Simulation summary

[SOGGA] GaLaRh (space group #194), (11-20) slab, film thickness 4.4 Å: E_vac − E_F = 2.96 eV
[PBEsol] Zr3NbC2N2 (space group P-6m2), (11-20) surface, 7.9 Å film: E_vac − E_F = 3.66 eV
[r2SCAN+rVV10] SeSi2 (space group #63): a = 3.910 Å, cell length b = 19.44 Å, unit-cell edge length c = 3.607 Å, volumetric mass density = 3.275 g/cc, average nearest-neighbor distance = 2.316 Å, average interlayer spacing = 9.718 Å
[r2SCAN+SOC] LaY2ScP4 (space group P2/m), Sn substituting for P (next to 1 La, 2 Sc and 3 Y), 1 in 16: electronic density of states near the Fermi level (within about 0.4 eV) = 0.208 states/eV per atom
[vdW-DF-C09] CCdN2 (space group #166), Mo_Cd, sublattice concentration 1/8: total spin moment per cell = 2.093 μB, maximum site-projected spin moment = 1.916 μB
[HSE06] ScTe (space group #194): electronic density of states near the Fermi level (within about 0.4 eV) = 0.478 states/eV per atom
[PBEsol] F2Ni (space group #65), Al_Ni, sublattice concentration 1/8 (remark: doubtful: it relaxed to a cell whose proportions differ from the given one's by over 8%): substitution energy E_sub = -5.29 eV
[PBEsol] Al2PdTi3, (100)-oriented film, ~10 Å thick ({110} of the parent tetragonal lattice), outermost Al replaced by Zn: average nearest-neighbor distance = 2.654 Å, out-of-plane distance between the outermost atoms = 7.649 Å, d_NN between a substituted site and the rest of the film = 2.671 Å
[r2SCAN] F6Na2Sn (space group #162), Sn_Na (q = 0), 27-atom host supercell, chemical potentials taken from the elemental phases: defect formation energy = 5.30 eV
[HSE06] anti-bixbyite Mg3N2, Pd_Mg, sublattice concentration 1/24 (remark: doubtful: the result may have an error that comes from the set-up or the analysis): mean dopant-site bond length (CN = 4) = 2.236 Å
[PET-OMAD-S (machine-learned potential)] HfS8Ti7 (space group #187): elastic stiffness constant C44 = 139.2 GPa, largest normal-mode wavenumber at the simulation cell's Brillouin-zone center = 390.7 1/cm, ΔE_mix vs. P-6m2 TiS and P-6m2 HfS = 9.479 meV per atom, Poisson's ratio (Voigt–Reuss–Hill average) = 0.201, longitudinal sound velocity v_l (polycrystalline) = 7.220 km s⁻¹, transverse sound velocity v_t of the polycrystalline aggregate = 4.418 km s⁻¹
[LDA] AgGaMg2S4 (space group #121), (100) slab, film thickness 8.5 Å (remark: doubtful: it includes the strain energy of another functional's geometry): E_surf = 1.05 J/m2
[HSE06] C3O8Si (space group #5) (remark: doubtful: the cell and its end members may not have kept one structure): ΔE_mix vs. P1 SiO2 and P1 CO2 = 27.26 meV per atom
[MGGAC] AgOF, (010) film, about 10 Å thick (on the ordered crystal's own axes) (remark: doubtful: the cell's symmetry or starting geometry may have kept it from a lower structure): EA = 5.54 eV
[HISS] CuC4N2H4Cl2 (space group #12), 2D sheet, 3-layer slab: calculated E_g = 3.65 eV
[TM] BaIr8P4 (space group P-1), S substituting for P, 1 in 8 (remark: doubtful: it includes the strain energy of another functional's geometry): substitution energy E_sub = 1.19 eV
[OFR2] Hf2ScTiZr4 (space group #123), Ti_i (q = 0), supercell size: 32 atoms: electronic density of states near the Fermi level (within about 0.4 eV) = 1.461 states/eV per atom
[PET-OMat-S (machine-learned potential)] CaCo4Ge4La (space group #123), (101) slab, film thickness 7.4 Å: E_surf = 1.30 J/m2
[r2SCAN+D4] Al7As6P (space group #8), Si_P, sublattice concentration 1/5: substitution energy E_sub = 2.86 eV
[MACE-MPA-0 (machine-learned potential)] cubic O2Zn, (001) slab, film thickness 9.8 Å: E_surf = 0.51 J/m2
[PET-MAD-S 1.6 (machine-learned potential)] Ir2PdY4 (space group #166), (10-11) slab, film thickness 8.2 Å: E_surf = 1.33 J/m2
[r2SCAN] mitrofanovite Pt3Te4, I_Te (site 1 of 2), sublattice concentration 1/16: electronic density of states near the Fermi level (within about 0.4 eV) = 0.339 states/eV per atom
[PBEsol+U] Mg2O4Si (space group #227), Pt_Si, sublattice concentration 1/8: total spin moment per cell = 1.999 μB, maximum site-projected spin moment = 1.064 μB
[r2SCAN+D4+SOC] BrH2Lu (space group #166): formation energy from the elements = -1.29 eV atom⁻¹
[r2SCAN] Co7Cu (space group #44), (100) slab, film thickness 4.9 Å: total magnetic moment per atom = 1.65 Bohr magnetons per atom
[PBEsol] Al2BIr6 (space group #225), (111) slab, film thickness 18.1 Å: E_surf = 2.50 J/m2
[PBEsol] Ca2Mg3Zn (space group #194), N_i (q = 0), 36-atom host supercell, chemical potentials taken from the elemental phases: defect formation energy = -1.05 eV
[rev-vdW-DF2] AlMg4Pd, (100)-oriented film, around 10 angstroms thick, outermost magnesium swapped out for silver: E_vac − E_F = 4.59 eV
[MACE-MPA-0+D3(BJ) (machine-learned potential)] AuRbS2Zn (space group #12), As_S, sublattice concentration 1/12: substitution energy E_sub = 1.61 eV
[TASK] PbAt2 (space group R-3m): conduction-band effective mass = 0.29 m_e
[EAM (force field)] Au4Fe (space group #139): elastic stiffness constant C44 = 51.53 GPa, Poisson's ratio (Voigt–Reuss–Hill average) = 0.400, longitudinal sound velocity v_l (polycrystalline) = 3.457 km s⁻¹, transverse sound velocity v_t of the polycrystalline aggregate = 1.414 km s⁻¹, Debye temperature Θ_D from the average sound velocity = 190.1 K
[PBEsol] AuNiBi (space group F-43m), Zn substituting for Ni, 1 in 8 (remark: doubtful): electronic density of states near the Fermi level (within about 0.4 eV) = 0.492 states/eV per atom